{"compound": "PtCu2Au", "space_group": "P4/mmm", "method": "DFT (r2SCAN)", "density of electronic states at εF [per eV per atom]": 0.27}
{"compound": "monoclinic K3TlPu2S6", "space_group": "C2/m", "method": "r2SCAN+rVV10 shifted to the HSE06 gap", "real part of the refractive index at 589 nm with the electric field 8° off the a axis": 2.35, "n(589 nm) nearly ⊥ ab": 2.37, "refractive index n along [010] at λ = 589 nm": 2.47}
{"compound": "orthorhombic Nb12GaSn3", "space_group": "Pmmm", "method": "DFT (r2SCAN)", "E_f [eV per atom]": -0.2}
{"compound": "orthorhombic Hf3Pd4Zn4", "space_group": "Immm", "method": "DFT (r2SCAN)", "density of electronic states at εF [per eV per atom]": 0.59}
{"compound": "monoclinic Ba2CeCo2O6", "space_group": "C2/m", "method": "r2SCAN+U shifted to the HSE06 gap", "n (λ = 589 nm, E at 26° to c)": 2.14, "refractive index n along [010] at λ = 589 nm": 2.15, "real part of the refractive index at 589 nm with the electric field 56° off the a axis": 2.24}
{"compound": "orthorhombic Rb2CmNb2O7", "space_group": "Cmcm", "method": "DFT (r2SCAN)", "absolute local spin moment on curium including SOC [Bohr magnetons]": 6.25}
{"compound": "orthorhombic SrNbO3", "space_group": "Cmcm", "method": "DFT (r2SCAN)", "Vzz at the Sr nucleus [×10²¹ V/m²]": -6.81, "Sr quadrupolar asymmetry parameter ηQ": 0.10, "magnitude of the Sr quadrupole coupling constant [MHz]": 50.2, "highest nuclear quadrupole resonance frequency of strontium [MHz]": 8.36, "Vzz at the Nb nucleus [×10²¹ V/m²]": -5.32, "Nb quadrupolar asymmetry parameter ηQ": 0.83}
{"compound": "C12H6O2S2", "space_group": "P21/c", "method": "r2SCAN+rVV10", "stiffness matrix element C11 [GPa]": 45.3, "stiffness matrix element C12 [GPa]": 4.1, "stiffness matrix element C13 [GPa]": 13.0, "stiffness matrix element C22 [GPa]": 17.7, "stiffness matrix element C23 [GPa]": 8.6, "stiffness matrix element C33 [GPa]": 17.1}